First-principles data

| Compound | Symmetry | System | Method | Remark | Result |
|---|---|---|---|---|---|
| Mo₆WC₇ | Cm | -1% biaxial strain in the (100) plane | DFT-PBE | - | density of electronic states g(E) within roughly 0.4 eV on either side of the Fermi level 0.215 states/eV per atom; energy difference ΔE with respect to the unstrained lattice 5.100 meV per atom; mean in-plane normal stress in the tension-positive convention -7.938 GPa |
| MoZrHfN₃ | P3m1 | -2.4% biaxial strain in the (0001) plane | DFT (LDA) | - | density of electronic states g(E) within roughly 0.4 eV on either side of the Fermi level 0.397 states/eV per atom; energy difference ΔE with respect to the unstrained lattice 23.54 meV per atom; mean in-plane normal stress in the tension-positive convention -14.78 GPa |
| Fe13Ge3 | Pm-3m | - | DFT-PBE | - | density of electronic states g(E) within roughly 0.4 eV on either side of the Fermi level 0.890 states/eV per atom; spin polarisation near the Fermi level -4.96 %; maximum site-projected spin moment 2.454 μ_B |
| Ru₆Ta₅Ti | P2/m | at 12 GPa | r2SCAN+rVV10 | - | density of electronic states g(E) within roughly 0.4 eV on either side of the Fermi level 0.541 states/eV per atom |
| AgInPBr | P2/m | at 6 GPa | DFT-PBEsol | - | density of electronic states g(E) within roughly 0.4 eV on either side of the Fermi level 0.268 states/eV per atom |
| Zr2Al3C4 | P63/mmc | - | DFT-PBEsol | - | density of electronic states g(E) within roughly 0.4 eV on either side of the Fermi level 0.112 states/eV per atom |
| HfNb2C3 | C2/m | C2/m order with 44% unlike pairs | LDA (VWN) | - | density of electronic states g(E) within roughly 0.4 eV on either side of the Fermi level 0.325 states/eV per atom |
| Mg₁₄SiBi | Amm2 | - | DFT-r2SCAN | - | density of electronic states g(E) within roughly 0.4 eV on either side of the Fermi level 0.388 states/eV per atom |
| TaNbN2 | P-6 | - | PW91 | doubtful | density of electronic states g(E) within roughly 0.4 eV on either side of the Fermi level 0.139 states/eV per atom |
| Hf₄Ti₄CN₇ | Amm2 | at 10 GPa | DFT-PBEsol | - | density of electronic states g(E) within roughly 0.4 eV on either side of the Fermi level 0.318 states/eV per atom |
| VTi₂WO₈ | Pmmm | - | SCAN | - | density of electronic states g(E) within roughly 0.4 eV on either side of the Fermi level 0.373 states/eV per atom; spin polarisation near the Fermi level 67.08 %; maximum site-projected spin moment 1.392 μ_B |
| W₃NbSe₈ | Pm | - | DFT-PBEsol | - | density of electronic states g(E) within roughly 0.4 eV on either side of the Fermi level 0.358 states/eV per atom |
| PtSSe | P-1 | - | DFT (LDA) | - | density of electronic states g(E) within roughly 0.4 eV on either side of the Fermi level 0.202 states/eV per atom |
| Ni₁₃Y₃B₂ | P6/mmm | +1.5% biaxial strain in the (0001) plane, other dimensions held | DFT-PBE | - | density of electronic states g(E) within roughly 0.4 eV on either side of the Fermi level 0.815 states/eV per atom; spin polarisation near the Fermi level -16.15 %; maximum site-projected spin moment 0.239 μ_B |
| Mo3ReS8 | P-6m2 | - | DFT-PBEsol | - | density of electronic states g(E) within roughly 0.4 eV on either side of the Fermi level 0.252 states/eV per atom |
| Zn₈AgV₃ | P4/mmm | - | DFT-PBEsol | - | density of electronic states g(E) within roughly 0.4 eV on either side of the Fermi level 0.588 states/eV per atom; spin polarisation near the Fermi level 2.61 %; maximum site-projected spin moment 1.653 μ_B |
| ZrCo₆SiGe₅ | P6mm | at 10 GPa | DFT-r2SCAN | - | density of electronic states g(E) within roughly 0.4 eV on either side of the Fermi level 0.528 states/eV per atom |
| Sn₃Si₄C₅Ge₂ | Cm | - | DFT-r2SCAN | - | density of electronic states g(E) within roughly 0.4 eV on either side of the Fermi level 0.161 states/eV per atom |
| β-Fe2PO5 | I41/amd | - | DFT-PBEsol | doubtful | density of electronic states g(E) within roughly 0.4 eV on either side of the Fermi level 0.295 states/eV per atom |
| NbO₂ | Pa3̄ | - | DFT (LDA) | - | density of electronic states g(E) within roughly 0.4 eV on either side of the Fermi level 0.760 states/eV per atom |
| SnRuSr₂O₆ | P4/mbm | - | DFT-PBEsol | - | density of electronic states g(E) within roughly 0.4 eV on either side of the Fermi level 0.312 states/eV per atom; spin polarisation near the Fermi level -14.84 %; maximum site-projected spin moment 0.999 μ_B; ΔE vs. I4/m order -33.30 meV per atom |
| GaPtOsMn | R3m | +1.5% uniaxial strain along [0001] | DFT-PBE | - | density of electronic states g(E) within roughly 0.4 eV on either side of the Fermi level 0.616 states/eV per atom; maximum site-projected spin moment 3.443 μ_B; energy difference ΔE with respect to the unstrained lattice 2.616 meV per atom; uniaxial normal stress (compression negative) 4.056 GPa |
| CdScSi | P6̄m2 | - | DFT-PBEsol | - | density of electronic states g(E) within roughly 0.4 eV on either side of the Fermi level 0.456 states/eV per atom |
| Sn₃Cu₂AuNi₆ | Immm | +2% biaxial strain in the (100) plane, other dimensions held | DFT-r2SCAN | - | density of electronic states g(E) within roughly 0.4 eV on either side of the Fermi level 0.537 states/eV per atom |
| Pb₃C₂Ge | P3m1 | at 3 GPa | DFT-r2SCAN | - | density of electronic states g(E) within roughly 0.4 eV on either side of the Fermi level 0.223 states/eV per atom |
| Ni₂CoFe₃ | C2/m | +2% biaxial strain in the (001) plane | DFT-PBE | - | density of electronic states g(E) within roughly 0.4 eV on either side of the Fermi level 0.958 states/eV per atom; spin polarisation near the Fermi level -45.43 %; maximum site-projected spin moment 2.675 μ_B; energy difference ΔE with respect to the unstrained lattice 6.199 meV per atom; mean in-plane normal stress in the tension-positive convention 4.025 GPa |
| ordered Ba₀.₅Sr₀.₅Fe₂Se₃ | Amm2 | no spin | DFT-PBE | - | density of electronic states g(E) within roughly 0.4 eV on either side of the Fermi level 0.810 states/eV per atom |
| C14 Mn₂Ti | - | +1% biaxial strain in the (0001) plane | DFT (LDA) | - | density of electronic states g(E) within roughly 0.4 eV on either side of the Fermi level 1.286 states/eV per atom; energy difference ΔE with respect to the unstrained lattice 2.890 meV per atom; mean in-plane normal stress in the tension-positive convention 3.633 GPa |
| NbHf3Se2Te6 | P3m1 | - | DFT (LDA) | - | density of electronic states g(E) within roughly 0.4 eV on either side of the Fermi level 0.524 states/eV per atom |
| beta-Cu₂P₂O₇ | C2/m | - | PBEsol+D3(BJ) | - | density of electronic states g(E) within roughly 0.4 eV on either side of the Fermi level 0.204 states/eV per atom; spin polarisation near the Fermi level -8.89 %; maximum site-projected spin moment 0.575 μ_B |
| Nb₄TaZrN₆ | P3m1 | - | DFT-PBE | - | density of electronic states g(E) within roughly 0.4 eV on either side of the Fermi level 0.249 states/eV per atom |
| ordered Zr₀.₂₅Ti₀.₇₅N | P4/mmm | - | PW91 | - | density of electronic states g(E) within roughly 0.4 eV on either side of the Fermi level 0.417 states/eV per atom |